Calculated properties

Within SCAN, hexagonal ordered PbS0.25Se0.75 [P-6m2, No. 187] is found to have a hole conductivity effective mass (directional harmonic mean) of 0.259 m_0.
Within PBEsol, rhombohedral YSc2InN4 [R-3m, No. 166] (biaxially strained by +2% in the (10-10) plane, cell otherwise fixed) is found to have a hole conductivity effective mass (directional harmonic mean) of 0.415 m_0, a strain energy Es of 13.27 meV per atom and a mean in-plane stress σ∥ (positive = tensile) of 8.485 GPa.
4H-ZnS ((10-10) in-plane biaxial strain of -0.8%) was studied in PBEsol, where its hole conductivity effective mass (directional harmonic mean) equals 0.394 m_0, its strain energy Es equals 1.338 meV per atom and its mean in-plane stress σ∥ (positive = tensile) equals -1.070 GPa. When unstrained ZnS (phase not stated) is measured, the hole mass is 0.59 m_e.
Within PBEsol, orthorhombic Sc2In3AlN6 [Pmm2, No. 25] (pressure: 4 GPa) is found to have a hole conductivity effective mass (directional harmonic mean) of 0.472 m_0.
Sn3SiC4 [P-43m] (+1% biaxial strain in the (001) plane, other dimensions held) was studied in RPBE, where its hole conductivity effective mass (directional harmonic mean) equals 0.503 m_0, its strain energy Es equals 3.059 meV per atom and its mean in-plane stress σ∥ (positive = tensile) equals 3.119 GPa.
NiN6H12O4 [C2/m] (+3.6% uniaxial strain along [010], other dimensions held) was studied in rev-vdW-DF2 (remark: doubtful), where its hole conductivity effective mass (directional harmonic mean) equals 4.956 m_0.
Ge9Si [R3m] was studied in LDA (remark: doubtful: the gap is so narrow that the bands may be inverted), where its hole conductivity effective mass (directional harmonic mean) equals 0.044 m_0.
monoclinic ordered Si2.5Ge0.5N4 [Cc, No. 9] (under +4.5% shear between [001] and [010]) was studied in PBEsol (remark: doubtful), where its hole conductivity effective mass (directional harmonic mean) equals 1.373 m_0.
In2GaAlO6 [Cm] was studied in LDA, where its hole conductivity effective mass (directional harmonic mean) equals 3.071 m_0.
Within PBEsol, monoclinic YSc2Al3N6 [Cm, No. 8] is found to have a hole conductivity effective mass (directional harmonic mean) of 0.539 m_0.
Within r²SCAN, tetragonal ordered Ba0.5Ca0.5ZrO3 [P4/mmm, No. 123] (keeping the SrCaZr2O6 lattice) (remark: doubtful) is found to have a hole conductivity effective mass (directional harmonic mean) of 1.281 m_0.
Pb2ZrHfO6 [Pm] was studied in PBEsol, where its hole conductivity effective mass (directional harmonic mean) equals 0.567 m_0 and its relative total energy (Pmm2 phase taken as zero) equals -5.41 meV per atom.
tetragonal GaAl2Sb3 [I-4m2, No. 119] (uniaxially strained by -0.5% along [001]) was studied in r²SCAN, where its hole conductivity effective mass (directional harmonic mean) equals 0.155 m_0.
Within r2SCAN+SOC, cubic SrSnO3 [Pm-3m, No. 221] (pressure: 16 GPa) (remark: doubtful) is found to have a hole conductivity effective mass (directional harmonic mean) of 0.960 m_0.
Within rev-vdW-DF2, hexagonal GaBN2 [P-62m, No. 189] (pressure: 0.5 GPa) is found to have a hole conductivity effective mass (directional harmonic mean) of 1.166 m_0.
TiCl4 [P2/c] (on the lattice of HfCl4) was studied in r2SCAN+D3(BJ) (remark: doubtful), where its hole conductivity effective mass (directional harmonic mean) equals 2.228 m_0.
Within r²SCAN, trigonal ordered Ge0.5Si0.5O2 [P321, No. 150] (pressure: 6 GPa) is found to have a hole conductivity effective mass (directional harmonic mean) of 1.914 m_0.
Within PBE, tetragonal KSrCl3 [P4/mbm, No. 127] (remark: doubtful) is found to have a hole conductivity effective mass (directional harmonic mean) of 1.918 m_0.
thortveitite-type Zn2P2O7 was studied in PBEsol, where its hole conductivity effective mass (directional harmonic mean) equals 1.504 m_0.
orthorhombic SnWO5 [Pmc21, No. 26] was studied in PBE (remark: doubtful), where its hole conductivity effective mass (directional harmonic mean) equals 3.562 m_0.
Within PBEsol, andalusite (Al2SiO5) (uniaxially strained by +3% along [001]) is found to have a hole conductivity effective mass (directional harmonic mean) of 3.073 m_0, a strain energy Es of 7.742 meV per atom and a σ (uniaxial, tension positive) of 7.774 GPa.
Within PBE, monoclinic YTaO4 [P21, No. 4] is found to have a hole conductivity effective mass (directional harmonic mean) of 1.868 m_0.
Within r²SCAN, MgZnSi2O6 [C2/c] (+0.75% shear strain between [100] and [010]) (remark: doubtful) is found to have a hole conductivity effective mass (directional harmonic mean) of 4.763 m_0.
Within LDA, rhombohedral ordered Sn0.25Si0.75O2 [R3m, No. 160] is found to have a hole conductivity effective mass (directional harmonic mean) of 2.132 m_0.